Computed values

GeO6Si2 in C222, orthorhombic by PET-OMAD-S (machine-learned potential) => cell volume per atom 14.7 Å3/atom